Simulation summary

Q: What does HSE give for H on As's site in luzonite Ga3AlAs4 (P-43m) (an ordered alloy)?
A: The distance from the H atom to its nearest neighbour, Al (charge +2) is 1.66 Å, the displacement of the H atom from the lattice site (charge +2) is 0.66 Å, the distance from the H atom to its nearest neighbour, Al (charge 0) is 1.84 Å, the displacement of the H atom from the lattice site (charge 0) is 1.26 Å, the distance from the H atom to its nearest neighbour, Ga (charge -2) is 1.61 Å and the displacement of the H atom from the lattice site (charge -2) is 1.13 Å.

Task: estimate the RPBE result for Ga diffusion along the Σ5 (310)[001] symmetric tilt grain boundary in fcc Cu (remark: the same calculation in r2SCAN missed its lab check).
Answer: energy of the substitutional Ga above the most stable state of Ga there 0.00 eV, energy of the pair of substitutional Ga and a vacancy on Cu sites above the most stable state of Ga there 0.47 eV and energy of the Ga interstitial or interstitialcy above the most stable state of Ga there 0.28 eV

Task: estimate the PBEsol ΔSCF on r2SCAN+rVV10 geometries result for a C atom (bonded to H, O and 2 C) of intact adsorbed iPrOH on bare MgO(100) surface (adsorbate coverage of 0.71 per nm²) (remark: not checked against measurements).
Answer: core-level C 1s binding-energy shift (relative to C bonded to H, O and 2 C in gaseous iPrOH) -1.01 eV

Task: estimate the r²SCAN result for V at the coincidence interface of Mo(110) with O-terminated α-quartz SiO2(0001) (substituting on the most open Mo site, one solute atom per 1.19 nm², matched at 17:6 surface cells, rotated by 4.7°, SiO2 strained by -0.9% and -4.3%) (remark: not checked against measurements; an idealized interface, with no sites tried inside the SiO2; the partner has distorted).
Answer: segregation energy from a substitutional site in bulk Mo (negative if bound) 0.21 eV

Q: What does rev-vdW-DF2//r2SCAN+rVV10 give for the reaction H(g) → H(surface) on H adsorbed on clean Mo(100), coverage 5.1 nm⁻² (simulation cell with a 0.79 nm² cross-section parallel to the surface) (remark: r2SCAN+rVV10 missed its lab check; a rebuilt layer, which a real surface needn't reach; r2SCAN+rVV10's magnetism here may be an artefact)?
A: The mean reaction energy (from zero up to this coverage) is -3.09 eV.

Q: What does DD-r2SCAN give for Ga on Si's site in 3C-SiC (F-43m) (net spin 1 μB at charge 0 and 0 μB at charge -1) (remark: from an extrapolated curve; such values missed their lab check)?
A: The relaxation energy (charge 0, from the geometry of charge -1) is 0.25 eV and the Huang Rhys factor (charge 0, from the geometry of charge -1) is 4.7.

Q: What does PBEsol on r2SCAN+rVV10 geometries give for a free-standing HfO2 slab (parent phase: monoclinic P21/c, orientation: (-111), cation layers: 6) (bare slab, 2 Gd_Hf + 1 V_O per 44 Å² cell, Gd in the 2nd cation layer) (remark: the same calculation in r2SCAN+rVV10 missed its lab check; includes a move of the O vacancy to the surface)?
A: The segregation energy from the film's middle (negative if favorable) is -0.490 eV per Gd.

Q: What does RPBE//r2SCAN+rVV10 give for the reaction O-V(NMe2)3* → O-VH(NMe2)2* + MeN=CH2 (β-hydride elimination; following O-H* + V(NMe2)4 → O-V(NMe2)3* + HNMe2; the grafted V is bonded to one O of the surface) on α-cristobalite SiO2(101) terminated by 4.9 non-geminal single silanol groups per nm² (cell cross-section 1.63 nm² parallel to the surface) (remark: not checked against measurements; the reference surface isn't in its lowest form)?
A: The desorption energy of the gaseous product is -0.10 eV.